N-terminated rock-salt TaN(111) / MnP-type NiSi(010) junction, bottom-to-top order, 10:3 surface-cell match, maximum strain 1.7%, 7° twist between close-packed rows of successive crystals by DFT (r2SCAN) (remark: an idealized interface; a layer is distorted or partly rebuilt) -> net Q_Bader/A of the bottom TaN -4.1 e/nm², net Bader charge per unit area on the top NiSi 4.1 e/nm²